DFT results

* beta-Si3N4, phosphorus replacing nitrogen (P_N), charge-neutral, N site (Wyckoff 6h), off-center P in the optimized geometry: r²SCAN P off-centering distance d_off 0.75 Å